Computed values

ScGe2SbTe5 (No. 156) by r2SCAN+rVV10 → electron effective mass m* 0.22 mₑ
SiGe3O8 (No. 5), +2% uniaxial strain along [010] by GGA-PBEsol → electron effective mass m* 0.50 mₑ
ScPb2SbO6 (Fm-3m) by GGA-PBE → electron effective mass m* 0.30 mₑ
HfZr3O8 (P-4m2), -0.8% biaxial strain in the (001) plane by r2SCAN meta-GGA → electron effective mass m* 0.92 mₑ